Q: What does PBEsol+DMFT give for Sn substituting for As in HfCo4As2 [P42/mnm] (1 in 8)?
A: The maximum PM-phase persistent d-shell moment is 0.442 μ_B and the maximum equal-time d-shell moment is 1.481 μ_B.

Q: What does PBEsol+DMFT give for As at the Se position (next to 1 Cu and 3 Mn) in monoclinic NaCuMnSe2 [Cm] (1 in 12)?
A: The maximum PM-phase persistent d-shell moment is 4.741 μ_B and the maximum equal-time d-shell moment is 4.768 μ_B.